crystal, space group, case, method, result
Fe2CoB2, P4/mbm, -, r2SCAN, mean absorption of a small sphere in water from 700 to 1350 nm 5.5 μm² per μm³; mean absorption of a small sphere in water from 400 to 700 nm 14.2 μm² per μm³
Ta5N6, P63/mcm, (11-20) surface plane, PBEsol, surface energy 2.46 J/m²
Al2Si2O7, C2/c, -, HSE06, calculated least direct gap 7.19 eV
zinc fluorotitanate, R-3, -, HSE06, calculated band gap 6.55 eV
BaMg5P4, P-3m1, -, r2SCAN, bulk modulus 60 GPa
Ba3Lu4O9, R3, -, "HSE06, of the electrons alone, at long wavelengths", birefringence 0.022; refractive index 1.939
pentacopper silicide, P-62m, -, isotropic Eliashberg theory in r2SCAN, superconducting temperature by isotropic Eliashberg theory 0.0 K
Hg2TeO4, C2/c, (010) surface plane, r2SCAN+rVV10, ionization potential 6.96 eV